Relaxed structures from a DFT study of Cu on Ga's site near the interface of amorphous Al2O3 on amorphous InGa3Zn2O8

They can include metastable forms and reference structures, such as a clean host or a free molecule. Learned potentials proposed many of the starting structures, and made any amorphous part.

A periodic cell (Al104CuGa59In20O316Zn40, charge +1, net moment 1 μB), relaxed in HSE06:
540
Lattice="11 11 0 -11 11 0 0 0 25.3497" pbc="T T T"
Ga -2.644 3.915 0.233
O -3.134 9.368 0.213
O 7.863 9.358 0.221
Ga -2.635 14.933 0.217
O 0.27 9.899 0.268
O 0.28 20.896 0.276
In 2.518 3.884 0.407
In 2.525 14.91 0.404
O 5.583 7.174 0.627
O -5.398 7.193 0.701
Zn -3.455 11.312 0.702
Zn 7.542 11.308 0.701
Zn -7.388 11.672 0.693
Zn 3.568 11.702 0.677
Ga -1.422 9.087 0.92
Ga -5.466 16.232 0.939
Ga -1.418 20.082 0.927
Ga 3.429 7.322 0.972
Ga 5.538 16.246 0.953
Ga 3.443 18.337 1.004
O -2.059 5.475 1.147
O 3.677 5.455 1.11
O -2.068 16.495 1.121
O 3.682 16.466 1.138
In -0.029 6.188 1.246
O 1.508 7.716 1.169
O -5.198 14.192 1.194
O 5.769 14.197 1.201
In -0.03 17.185 1.246
O 1.513 18.711 1.194
O -2.015 2.847 1.609
O -2.018 13.859 1.592
O 0.349 0.986 1.748
Zn -0.072 2.871 1.681
O -7.713 10.109 1.75
O 3.269 10.133 1.735
O 0.335 11.99 1.732
O -8.011 13.302 1.675
O 2.95 13.32 1.675
Zn -0.067 13.879 1.661
Zn -9.561 9.699 1.892
Zn 1.428 9.699 1.882
O -2.029 10.547 2.133
O 8.977 10.542 2.131
O -4.726 11.357 2.182
O 6.278 11.364 2.186
O 0.747 4.477 2.337
O -1.136 7.8 2.314
O -1.136 18.794 2.325
O 0.724 15.488 2.354
Ga -4.954 13.1 2.612
Ga 6.038 13.106 2.611
O 3.926 7.819 2.726
Zn -2.716 17.414 2.749
O -5.009 5.526 2.786
Zn -2.708 6.429 2.753
O -7.067 7.817 2.77
O -5.021 16.533 2.765
O -3.762 8.017 3.082
O 7.226 8.012 3.053
Ga -0.723 11.388 3.13
Ga 10.28 11.38 3.138
Zn -2.326 3.7 3.266
Ga -5.386 7.297 3.34
Ga 5.599 7.304 3.316
Zn -2.309 14.665 3.277
Ga 3.831 9.903 3.445
Ga -7.149 9.878 3.463
In -3.72 10.018 3.467
In 7.273 10.011 3.458
Ga -8.17 13.018 3.455
Ga 2.814 13.037 3.46
O 0.359 9.842 3.579
O 0.37 20.84 3.591
O 4.644 13.556 3.85
O 0.931 6.735 3.87
O -3.721 13.443 3.938
O -6.345 13.544 3.855
O 7.276 13.471 3.925
Zn -6.232 15.577 3.879
Zn 4.755 15.591 3.888
O 0.942 17.74 3.903
Ga -0.306 8.088 3.951
Ga -0.3 19.085 3.955
Ga 1.26 4.828 4.069
O -8.133 11.359 4.135
O 2.846 11.374 4.132
Ga 1.255 15.833 4.087
O -0.992 1.836 4.282
O -2.305 5.264 4.293
Zn 2.785 7.15 4.263
O -0.998 12.845 4.274
O -2.318 16.246 4.283
Zn 2.794 18.149 4.309
O -5.58 9.771 4.395
O 5.402 9.763 4.37
O 1.768 2.961 4.569
O 3.101 5.225 4.638
O 1.752 13.974 4.581
O 3.099 16.226 4.668
O -2.383 10.683 4.94
O 8.614 10.685 4.924
O -8.037 8.925 5.025
O 2.93 8.933 4.981
O 5.121 7.237 5.128
Zn -9.402 10.339 5.113
Zn 1.573 10.358 5.113
O -5.844 7.233 5.164
Ga -2.694 12.523 5.21
Ga 8.3 12.533 5.186
Ga 5.475 13.483 5.55
O -1.013 8.012 5.609
Ga -5.518 13.46 5.56
O -5.1 15.267 5.595
O 5.901 15.286 5.602
O -0.988 19.033 5.621
O 0.516 4.698 5.804
O 0.52 15.709 5.832
Zn -0.309 2.914 5.862
Ga 4.574 8.863 5.941
Zn -0.292 13.909 5.867
Ga -6.379 8.864 5.972
O -4.349 12.176 6.139
O 6.636 12.178 6.087
In -3.203 5.005 6.183
In -3.201 15.991 6.183
Zn 4.791 5.86 6.365
Zn 4.8 16.863 6.411
O -2.261 2.878 6.474
In 2.435 3.85 6.493
Zn -0.272 6.339 6.548
O -2.243 13.865 6.487
In 2.426 14.867 6.532
Zn -0.253 17.359 6.58
In -1.892 9.58 6.69
In 9.106 9.589 6.679
O 0.511 10.292 6.667
O -6.947 13.445 6.74
O 4.053 13.476 6.732
O 0.599 21.313 6.704
O 4.509 10.465 6.95
O -6.462 10.456 6.994
O -3.918 9.185 7.225
O 7.083 9.212 7.206
Ga 6.272 10.839 7.33
O 0.959 2.484 7.44
O 1.321 7.077 7.408
Ga -4.692 10.83 7.398
O -1.825 16.743 7.44
O -1.825 5.734 7.458
O 0.957 13.464 7.45
O 1.317 18.088 7.485
O -4.707 17.036 7.609
O 3.622 5.082 7.69
O -4.696 6.014 7.662
O 4.192 8.075 7.732
O 3.619 16.104 7.734
O -6.784 8.063 7.784
Ga 0.834 8.752 7.754
Zn -9.479 11.618 7.764
Zn 1.434 11.56 7.815
Ga 0.859 19.78 7.797
O 8.897 11.294 8.041
O -2.153 11.257 8.094
Ga 4.435 12.949 8.44
In 8.038 13.221 8.442
O -0.901 19.867 8.443
O -0.905 8.822 8.457
Ga -6.554 12.942 8.457
In -2.965 13.224 8.461
Zn 2.858 6.697 8.629
Ga 3.832 9.814 8.629
In 6.157 7.855 8.716
Ga -7.137 9.802 8.667
O -4.874 12.182 8.717
O 6.121 12.18 8.664
Zn 2.873 17.716 8.691
In -4.839 7.84 8.771
O 2.002 9.597 8.838
O -8.957 9.539 8.936
O -7.848 11.759 8.899
O 3.157 11.76 8.88
Ga 5.435 15.843 8.945
Ga -5.576 15.855 8.884
O -3.899 15.008 9.015
O -3.896 3.976 9.072
Ga 0.375 2.74 9.212
Zn -2.256 5.101 9.2
Ga 0.366 13.758 9.218
Zn -2.222 16.115 9.19
O -1.354 3.213 9.506
O -1.367 14.218 9.507
O -5.525 9.727 9.633
O 5.44 9.714 9.603
O 0.279 0.891 9.701
Ga 9.623 10.951 9.732
O 0.259 11.886 9.685
O -6.517 14.331 9.65
O 4.477 14.315 9.655
Ga -1.395 10.947 9.786
O 1.607 14.989 9.817
O 1.617 3.946 9.852
O 4.769 6.341 9.856
Ga -1.547 7.91 9.899
O -3.252 18.364 9.923
Ga -1.533 18.936 9.892
O -6.146 6.306 9.971
O -3.274 7.381 10.008
O -0.978 17.25 10.339
O -1.071 6.21 10.406
Zn -9.059 11.073 10.38
Zn 1.994 11.179 10.409
O 1.894 6.929 10.479
Zn 6.259 11.279 10.514
O 8.22 11.982 10.533
Zn -4.703 11.261 10.585
O -2.765 11.996 10.591
O 2.097 17.947 10.619
Ga 3.066 14.369 10.832
Ga 3.104 3.379 10.86
O -1.129 20.508 10.925
O -1.195 9.469 10.974
In 0.644 5.371 11.111
In 0.717 16.444 11.131
O 2.907 9.779 11.288
O -7.996 9.848 11.374
O 2.4 12.806 11.525
In -1.888 2.543 11.643
O -8.525 12.789 11.575
Zn -3.114 6.282 11.74
Ga 4.509 6.384 11.669
Ga 2.072 8.258 11.732
In -1.831 13.562 11.676
Zn -3.08 17.266 11.676
Ga 4.476 17.341 11.776
Ga 2.255 19.298 11.887
O -0.026 3.461 11.967
O 3.621 4.717 12.037
O 5.305 12.006 12.047
O -0.053 14.593 11.953
O -5.637 12.082 12.102
O 3.584 15.663 12.054
O -2.794 4.394 12.179
O -2.775 15.419 12.158
O 6.141 6.761 12.332
O -4.887 6.845 12.444
Zn 3.907 10.73 12.643
Zn -7.29 11.209 12.556
Ga 1.108 1.567 12.849
O 3.412 7.465 12.778
Ga -1.156 9.091 12.817
O -2.385 18.825 12.773
Ga -1.065 20.084 12.752
O -0.682 1.107 12.855
O -0.596 12.093 12.867
Ga 1.217 12.455 12.909
O -7.465 7.466 12.975
O -2.489 7.825 12.976
O 0.607 8.275 12.974
Cu 6.825 8.385 13.009
O 0.694 19.33 12.991
O 0.443 5.591 13.218
O 0.695 16.62 13.263
Ga 6.159 12.78 13.43
Ga -4.755 12.902 13.449
Ga -4.25 8.218 13.54
O 5.42 9.574 13.476
O 2.132 10.998 13.586
O -8.991 11.102 13.571
O 8.005 13.019 13.639
O -2.903 13.088 13.629
Al -0.021 3.984 13.675
O 5.991 14.593 13.735
Al 0.095 15.033 13.658
Zn 4.346 4.479 13.776
O -4.443 10.011 13.786
O 6.657 10.287 13.806
O -4.895 14.699 13.842
Zn 4.131 15.12 13.784
Al -3.206 4.038 13.857
Al -3.106 15.155 13.859
O 1.252 2.851 14.146
O 1.326 13.847 14.077
Al 0.628 6.973 14.204
Al 0.766 18.032 14.235
O 9.7 10.021 14.337
O -1.257 10.006 14.406
O -1.502 3.93 14.627
Al 3.548 7.458 14.553
Ga -1.51 11.938 14.577
Ga 9.404 11.927 14.552
O -1.403 15.062 14.612
O -3.491 5.572 14.812
O 4.754 6.225 14.773
Al -7.22 7.494 14.816
O -3.431 16.704 14.838
O 4.236 16.697 15.027
O 2.114 6.525 15.068
O -5.2 7.604 15.105
O 3.312 9.113 15.146
O -7.596 9.29 15.112
O -5.446 12.391 15.144
Al 2.066 10.432 15.237
Al -8.916 10.502 15.204
O 5.487 12.34 15.194
Al -4.507 10.839 15.312
O 2.128 17.788 15.269
O -0.615 18.284 15.269
O 3.511 3.755 15.423
O -0.645 7.231 15.355
Al 6.459 10.899 15.5
O 3.312 14.43 15.531
Al -5.1 5.786 15.648
Al -2.239 6.47 15.78
Al -4.96 16.761 15.785
Al -2.152 17.522 15.786
Al -0.941 20.02 15.78
O -0.532 1.833 15.931
Al 1.222 2.397 15.899
Al -1.02 8.973 15.891
O -2.893 11.327 15.896
O -0.401 12.9 15.892
Al 1.509 13.515 15.857
Al 2.588 16.133 15.896
Al 2.329 4.991 15.956
O 8.085 11.311 15.989
O -8.67 12.044 16.042
O 0.738 4.191 16.142
O -2.688 8.211 16.1
O 0.687 9.629 16.067
O 2.332 11.955 16.065
Al -6.154 13.781 16.144
O 0.888 15.277 16.133
O 0.692 20.719 16.064
Al 4.801 13.708 16.219
O -2.552 19.292 16.159
Al -1.193 3.535 16.445
O 5.796 9.536 16.383
Al -1.038 14.576 16.389
O -5.224 9.806 16.521
O 5.841 15.129 16.52
O -5.064 15.182 16.614
Al -4.371 8.218 16.744
Al 4.102 9.14 16.773
Al -6.885 9.351 16.759
O -2.769 13.794 16.947
O -1.98 5.142 16.956
O -6.853 7.645 17.038
Al 6.968 8.408 17.041
O 8.117 13.825 17.016
O -1.96 16.164 16.959
O 4.118 7.48 17.108
O -4.23 6.376 17.181
O -4.219 17.632 17.158
Al -3.643 4.391 17.404
Al -2.913 12.139 17.466
Al -3.508 15.26 17.455
O 2.959 10.137 17.552
O -8.073 10.241 17.576
Al 8.045 12.166 17.567
O -6.611 13.024 17.639
O 2.742 16.307 17.633
O 2.591 5.25 17.653
O 4.393 12.922 17.699
O 1.572 2.524 17.836
Al 1.191 9.574 17.805
O 1.649 13.526 17.817
Al 1.178 20.632 17.823
Al 2.772 11.978 17.927
Al -8.23 12.062 17.922
Al 2.926 6.896 18.21
O 1.484 7.9 18.24
O -0.696 9.087 18.182
O -0.591 14.464 18.23
Al 2.98 17.977 18.17
O 1.533 18.965 18.224
O -0.654 3.429 18.283
O 6.595 11.505 18.344
O -4.368 11.616 18.319
Al 1.3 15.34 18.255
O -0.646 20.119 18.275
Al 1.188 4.297 18.366
O -4.065 8.541 18.468
O -1.513 11.785 18.477
O 9.46 11.795 18.544
Al 0.041 12.796 18.547
Al -0.009 1.784 18.645
O 0.159 5.71 18.611
O -10.001 11.217 18.644
O 1.018 11.185 18.59
O 0.251 16.749 18.564
O 7.118 8.597 18.72
Al -3.676 6.842 18.948
Al -1.484 5.047 19.011
Al -0.179 7.415 18.988
Al -1.366 16.07 18.974
Al -3.609 17.797 19.036
Al -0.105 18.451 18.987
O -3.418 4.771 19.113
O -1.939 6.854 19.116
O -3.409 15.825 19.099
O -1.868 17.845 19.106
Al 5.227 12.486 19.235
Al -5.757 12.566 19.18
Al -4.532 10.056 19.399
Al -1.438 10.236 19.366
Al 9.583 10.249 19.442
O 4.773 9.331 19.611
O -6.196 9.356 19.628
O -7.475 11.945 19.635
Al 6.48 10.006 19.709
O 3.491 11.851 19.671
O 3.547 6.757 19.831
O 3.551 17.812 19.807
O 1.93 4.243 20.102
O -4.96 6.438 20.099
O 6.056 6.445 20.14
O -4.919 13.909 20.116
O 6.055 13.886 20.127
O 1.96 15.26 20.05
O -2.942 10.096 20.222
O 0.556 1.878 20.334
O 0.569 12.881 20.261
O 8.128 10.271 20.379
Al -9.898 11.134 20.532
Al 1.071 11.14 20.486
Al 6.216 15.689 20.533
Al -6.009 7.839 20.641
Al 4.97 7.823 20.626
O 2.138 9.692 20.572
O -8.768 9.751 20.612
O -5.195 11.464 20.606
Al -4.799 15.686 20.563
O -1.134 4.688 20.722
O 0.271 7.453 20.703
Al 3.808 10.384 20.696
Al -7.097 10.493 20.672
O 5.81 11.47 20.685
O -1.107 15.702 20.691
O 0.326 18.468 20.702
O -0.478 10.33 20.798
Al 3.029 16.485 20.818
O -0.416 21.295 20.849
Al 3.01 5.462 20.864
Al 1.4 14.043 21.224
Al 1.394 3.027 21.291
O 4.447 4.557 21.388
O 6.378 8.777 21.411
O 4.457 15.582 21.377
Al 1.793 8.132 21.55
Al -4.326 12.8 21.477
Al 6.671 12.835 21.495
Al 0.138 5.799 21.58
O -4.655 8.618 21.569
Al 0.172 16.809 21.568
Al 1.848 19.144 21.558
O -7.304 8.211 21.902
O 3.689 8.272 21.871
Al -3.291 9.581 21.886
O -3.744 4.876 22.042
O 1.904 6.258 21.972
Al 7.756 9.641 21.984
O -2.654 13.348 21.961
O 8.336 13.361 21.992
O -3.72 15.873 22.03
O 1.925 17.233 21.963
Al -2.036 15.205 22.142
Al -2.066 4.214 22.172
O 2.77 13.448 22.239
O -9.874 11.388 22.327
O 1.11 11.38 22.275
O -8.222 13.431 22.271
O 0.532 4.006 22.43
O 0.518 14.982 22.397
O -6.972 10.945 22.481
O 3.985 10.927 22.482
Al -0.286 10.177 22.605
Al -0.252 21.177 22.649
O -1.816 9.053 22.721
Al -6.774 14.357 22.668
Al 4.213 14.384 22.657
O -1.137 6.014 22.806
O -3.799 11.115 22.83
O -5.279 13.444 22.837
O -1.111 17.023 22.784
O -1.785 20.058 22.779
O 7.207 11.124 22.924
O 5.703 13.451 22.854
O 0.894 8.818 23.042
Al 2.566 11.833 23.043
Al -8.403 11.811 23.076
O 0.925 19.812 23.06
O 5.112 6.448 23.278
Al -4.356 5.771 23.45
O -5.924 6.392 23.419
Al -4.344 16.774 23.43
Al -6.704 7.913 23.499
Al 4.284 7.936 23.475
Al -5.519 10.811 23.52
Al 5.454 10.844 23.515
Al -2.462 12.381 23.46
Al 8.544 12.409 23.498
Al -1.678 7.472 23.555
Al -1.649 18.46 23.567
O -0.97 11.483 23.867
O 10.037 11.501 23.9
O -1.679 14.755 23.932
O -1.677 3.732 23.952
O -3.351 7.116 24.032
O -3.343 18.128 23.997
Al 0.083 3.976 24.093
O -5.525 9.15 24.13
O 5.493 9.154 24.074
Al 0.087 14.97 24.067
O -6.881 14.485 24.419
O 4.098 14.488 24.413
O 2.962 8.024 24.625
O -8.026 8.029 24.657
O -8.83 11.557 24.725
O 2.144 11.566 24.693
O -4.308 4.592 24.835
Al 1.12 8.389 24.783
Al -5.226 13.59 24.767
Al 5.752 13.601 24.776
O -4.313 15.598 24.812
Al 1.142 19.383 24.8
O -5.82 11.864 24.899
O 5.154 11.873 24.907
O -3.415 12.913 24.861
O 7.572 12.935 24.892
O 0.966 5.162 25.023
O -0.664 7.706 24.991
Al 6.656 8.202 25.035
O 0.962 16.153 25.016
O -0.649 18.697 25.006
O 0.583 2.604 25.086
Al -4.346 8.198 25.06
O 0.555 13.599 25.069
Al 0.456 0.759 25.238
Al 0.437 11.759 25.221
